Simulation summary

rev-vdW-DF2//r²SCAN+rVV10 run on clean C54-TiSi2(001), reaction Ru(cymene)(chd) → C16H21Ru* + H* (by C-H scission; Ru(cymene)(chd) = (1,3-cyclohexadiene)(p-cymene)ruthenium), 1.57 nm² cell (remark: r2SCAN+rVV10 missed its lab check on barriers; a higher saddle may lie on the way; the slab has a lower form) finished: apparent barrier (transition state vs. separated reactants) = -2.50 eV
r²SCAN+rVV10 run on OSG (SiCOH) with a Si-CH2-Si to Si-O-Si ratio of 1:3 (Si32C16O48H32 cell), reaction Si-C + HF → Si-F + H-C of one molecule with one Si-C bond, at one 1.86 Å bond picked as typical, with the attacked Si bonded to 2 O and 2 C, and the leaving C to 2 H and 2 Si at angles of 108°, 110° and 118° to the bond (remark: barely checked against measurements; the glass is a bond-switching model; probably about 0.2 eV too low, to judge by coupled cluster on molecules) finished: transition state energy E_TS (referenced to the free gas and pristine glass) = 1.49 eV, E_a (from the molecule's lowest state next to the bond) = 2.04 eV